Computed values

At the GW (G₀W₀@PBE) level, BaS2 [I4/mmm] shows a calculated Eg^dir of 2.628 eV.
According to GW (G₀W₀@PBE), Pb₂ScTaO₆ [Pmm2, No. 25] has a calculated Eg^dir of 3.431 eV.
At the HSE06@PBE level, Ge₃N₄ [I4̄3d, No. 220] (-1.2% uniaxial strain along [110]) shows a calculated Eg^dir of 3.371 eV.
According to vdW-DF-cx, TaNbO₅ [Cmcm, No. 63] has a calculated Eg^dir of 1.179 eV.
According to PBE0@PBE, SnSiC₂ [R3m, No. 160] (+0.8% biaxial strain in the (0001) plane) has a calculated Eg^dir of 3.721 eV.
At the hybrid DFT (HSE06) level, GeSe₂ [Fdd2, No. 43] (+2.25% biaxial strain in the (001) plane) shows a calculated Eg^dir of 2.547 eV. In experiments on unstrained GeSe2 (P21/c), the band gap is 2.5 eV (crystalline).
At the DFT (PBE) level, Na3LiS4 [P-3m1] (-1.2% biaxial strain in the (0001) plane) shows a calculated Eg^dir of 1.243 eV.
At the HSE06@PBE level, InGaSSe [P3̄m1, No. 164] (+1.2% biaxial strain in the (0001) plane) shows a calculated Eg^dir of 1.106 eV.
At the DFT (r2SCAN) level, Na₄HgAs₂ [R3̄m, No. 166] shows a calculated Eg^dir of 1.114 eV.
At the SCAN level, LaTaO₄ [Cmc2₁, No. 36] shows a calculated Eg^dir of 4.000 eV.
At the DFT (PBE) level, GePN₃ [Amm2, No. 38] (on the lattice of SnPN3) shows a calculated Eg^dir of 0.463 eV.
At the HSEsol level, cubic perovskite CaTiO₃ shows a calculated Eg^dir of 3.845 eV. Experiment gives CaTiO3 (orthorhombic perovskite, Pnma) a smallest direct gap of 3.5 eV (Gamma-Gamma, approximate).